Q: What does DFT-r2SCAN give for CaLa3Pt8 (R3m)?
A: The a-axis lattice constant is 5.500 Å and the unit-cell edge length c is 26.98 Å.

Q: What does DFT-HSE06 give for Co$_\text{Ga}$ (site 2 of 2) in monoclinic Ga$_{2}$Se$_{3}$ (substituted fraction x = 1/12)?
A: The calculated largest gap near E$_{F}$ is 1.686 eV, the calculated highest occupied to lowest unoccupied eigenvalue gap is 0.367 eV, the total spin moment m$_{s}$ of the cell is 2 Bohr magnetons and the largest local magnetic moment (spin contribution) is 2.453 Bohr magnetons.
Experiment gives undoped Ga2Se3 (β, Cc) a band gap of 1.96 eV (300 K, indirect, electroabsorption).

Q: What does DFT-PBEsol give for the (001) face of ferberite (WFeO$_{4}$) (P2/c) (4.9 Å thick)?
A: The net magnetic moment μ is 0.67 μB/atom.

Task: estimate the DFT-r2SCAN result for the (010) face of CdAg$_{2}$SiS$_{3}$Te (Cm) (11.8 Å thick).
Answer: calculated minimum direct band gap 1.812 eV

Q: What does TASK give for the (100) face of CuPd$_{2}$Fe (I4/mmm) (7.8 Å thick)?
A: The calculated VBM–CBM gap is 0.00 eV.

Task: estimate the DFT-HSE06 result for a (100) surface slab of AlCuCa (approximately 14 Å thick, indexed in the ordered unit cell, with Zn on the outermost Cu sites).
Answer: work function 3.89 eV

Q: What does r2SCAN+SOC give for neutral Va$_\text{In}$ (site 3 of 3) in In$_{5}$S$_{7}$ (C2/m) (36-atom cell, S-rich growth conditions) (remark: doubtful: it includes the strain energy of another functional's geometry)?
A: The formation enthalpy is -1.13 eV.

Q: What does DSH give for Ni$_\text{Fe}$ (site 1 of 2) in Fe$_{2}$K$_{2}$Rb$_{4}$O$_{5}$ (Cm) (substituted fraction x = 1/4)?
A: The calculated largest gap near E$_{F}$ is 3.039 eV, the calculated highest occupied to lowest unoccupied eigenvalue gap is 3.039 eV, the total spin moment m$_{s}$ of the cell is 2 Bohr magnetons and the largest local magnetic moment (spin contribution) is 3.729 Bohr magnetons.

Q: What does OFR2 give for Pd$_{5}$ScTe (P4/mmm)?
A: The density of states N(E) averaged over approximately E$_{F}$ ± 0.4 eV is 0.373 states/eV per atom.

Task: estimate the r2SCAN+D3(BJ)-ATM result for the (100) face of In$_{2}$AgAsSe$_{2}$ (I-4m2) (4.3 Å thick).
Answer: calculated minimum direct band gap 0.588 eV

Task: estimate the DFT-HSE06 result for the (10-10) face of Ga$_{5}$IrZr$_{3}$ (P-62m) (23.0 Å thick) (remark: doubtful: it includes the strain energy of another functional's geometry).
Answer: E$_{surf}$ 1.54 J/m²

Task: estimate the DFT-PBEsol result for Ga$_\text{Al}$ in AlCuRh$_{2}$ (P4/mmm) (substituted fraction x = 1/8).
Answer: substitution energy 0.63 eV

Q: What does PET-OMAD-S+D3(BJ) (machine-learned potential) give for K2NaLiAg4I8 (P222)?
A: The formation energy is -0.94 eV/atom.

Task: estimate the r2SCAN+D3(BJ) result for a two-dimensional crystal of InSb$_{2}$Te$_{4}$ (R-3m) (1-layer) (remark: doubtful: two programs disagree under rev-vdW-DF2).
Answer: energy of cleavage 0.40 J/m²

Task: estimate the DFT-r2SCAN result for Pb substituting for Sn (site 1 of 3) in Sn3Ge6Si (Cm) (1 in 9).
Answer: substitution energy 0.52 eV

Q: What does PET-OMat-S (machine-learned potential) give for Sc2SbTe (P63/mmc) (remark: without LO-TO splitting)?
A: The highest-frequency Γ mode without LO–TO splitting is 218 1/cm.

Task: estimate the HISS+SOC result for the (100) surface of Ag2HgGeSe4 (I-42m) (5.9 Å film).
Answer: electron affinity (EA) 4.31 eV

Task: estimate the DFT-r2SCAN result for neutral Va$_\text{Ti}$ in TiZr$_{3}$N$_{4}$ (Cmmm) (periodic cell with 32 atoms).
Answer: density of states N(E) averaged over approximately E$_{F}$ ± 0.4 eV 0.309 states/eV per atom

Q: What does HISS give for wurtzite InAs?
A: The m$_{e}$* is 0.05 m₀.
When InAs (F-43m) is measured, the electron mass is 0.023 m_e (bulk).

Task: estimate the OFR2 result for the (11-20) face of CdO (P6$_{3}$/mmc) (9.6 Å thick).
Answer: calculated VBM–CBM gap 0.20 eV
In the lab, bulk CdO (phase not stated) shows a band gap of 0.84 eV (low-temperature data where available).

Q: What does DFT-PBEsol give for the (100) face of VBaAs$_{2}$O$_{8}$ (C2/m) (8.2 Å thick)?
A: The electron affinity (EA) is 6.20 eV.

Task: estimate the r2SCAN+SOC result for the (110) face of Ag$_{3}$Zr$_{2}$ (I4/mmm) (7.1 Å thick).
Answer: work function 3.96 eV

Task: estimate the DFT-r2SCAN result for neutral Va$_\text{Hf}$ in InIrHf (P-62m) (periodic cell with 27 atoms).
Answer: average outward movement of the atoms coordinating the defect site -0.020 Å and maximum change in position of a host atom 0.244 Å

Q: What does DFT-PBEsol give for a neutral Ni vacancy (site 1 of 3) in La2Ni4GeSi3 (P-4m2) (30-atom cell, from the pure elements)?
A: The formation enthalpy is 1.72 eV.

Q: What does DFT-HSE06 give for Si$_\text{B}$ in Ca$_{2}$BN$_{2}$F (Pnma) (substituted fraction x = 1/8)?
A: The calculated largest gap near E$_{F}$ is 1.970 eV, the calculated highest occupied to lowest unoccupied eigenvalue gap is 1.970 eV, the total spin moment m$_{s}$ of the cell is 1 Bohr magnetons and the largest local magnetic moment (spin contribution) is 0.145 Bohr magnetons.

Task: estimate the r2SCAN+D4 result for a sheet of BiSbSe3 (Pmn21) (2 layers).
Answer: ionization potential (IP) 5.36 eV

Q: What does DFT-r2SCAN give for Ru$_{2}$Ta (I4$_{1}$/amd)?
A: The density of states N(E) averaged over approximately E$_{F}$ ± 0.4 eV is 0.895 states/eV per atom.

Task: estimate the DFT-r2SCAN result for a (001) surface slab of VHfO$_{4}$ (thickness ≈ 10 Å, indexed as {110} in the underlying tetragonal cell).
Answer: net magnetic moment μ 0.17 μB/atom

Task: estimate the DFT (LDA) result for the (101) surface of Mg4Y5Zn (P4/mmm) (10.8 Å film).
Answer: work function 3.31 eV

Task: estimate the DFT-PBEsol result for the (110) face of BiSnAu (F-43m) (9.7 Å thick).
Answer: calculated VBM–CBM gap 0.00 eV

Q: What does DFT-PBEsol give for FeTi$_{10}$Sb$_{5}$ (C2)?
A: The density of states N(E) averaged over approximately E$_{F}$ ± 0.4 eV is 1.004 states/eV per atom, the near-E$_{F}$ spin polarization is 2.16 % and the largest local magnetic moment (spin contribution) is 1.177 Bohr magnetons.

Task: estimate the DFT-HSE06 result for Al$_{2}$V$_{5}$ (C2/m).
Answer: calculated VBM–CBM gap 0.00 eV